Formula  Space group  Case  Theory  Remark  Conduction-band effective mass [m₀]
SrCu2SiS4  I-42m  -  r2SCAN  doubtful  0.51
AuBa₂O₂Br  R3̄m  -  SCAN+rVV10  -  0.63
ordered FrBr₀.₄I₀.₆  C2/m  -  SOGGA  -  0.31
CdBr2  P63mc  sheet, 4 layers  r²SCAN+D4  -  0.31
LaHS₂  P2₁/m  -  HSE06  -  1.66
AlGa₂As₃  P31m  -  GAM  -  0.07
Hg₂CdAg₃P₃S₁₂  C2  -  r2SCAN  -  0.29
AlGaBAs₃  Cm  -  WC  doubtful  0.33
ordered GeS₀.₅Te₀.₅  Pmc2₁  two-dimensional crystal, 4-layer stack  rVV10  -  0.19
chalcopyrite ZnGeSb₂  I4̄2d  -  HSE06  -  0.03
Hg₂CdS₂Se  Cmc2₁  -  r2SCAN  doubtful: the gap is so narrow that the bands may be inverted  0.04
ZnAlGaSiAs4  I-4  -  rSCAN  -  0.35